Computed values

ordered Sc₀.₁₂₅Al₀.₈₇₅N [No. 8], Re substituting for Sc, an ordered alloy by DD-RSH-CAM -> minimum Re–N interatomic distance in charge state +4 1.80 Å, displacement of Re from the lattice site in charge state +4 0.03 Å, minimum Re–N interatomic distance in charge state +3 1.84 Å, displacement of Re from the lattice site in charge state +3 0.02 Å, minimum Re–N interatomic distance in charge state +2 1.90 Å, displacement of Re from the lattice site in charge state +2 0.04 Å
beta-Si₃N₄, Re substituting for Si by DD-RSH-CAM -> minimum Re–N interatomic distance in charge state -1 1.89 Å, displacement of Re from the lattice site in charge state -1 0.39 Å, minimum Re–N interatomic distance in charge state -4 1.77 Å, displacement of Re from the lattice site in charge state -4 0.90 Å, minimum Re–N interatomic distance in charge state -5 1.90 Å, displacement of Re from the lattice site in charge state -5 0.80 Å
hexagonal BN, Re substituting for B by r2SCAN+rVV10 -> minimum Re–N interatomic distance in charge state +2 1.87 Å, displacement of Re from the lattice site in charge state +2 1.18 Å, minimum Re–N interatomic distance in charge state +1 1.89 Å, displacement of Re from the lattice site in charge state +1 1.29 Å, minimum Re–N interatomic distance in charge state 0 1.93 Å, displacement of Re from the lattice site in charge state 0 1.41 Å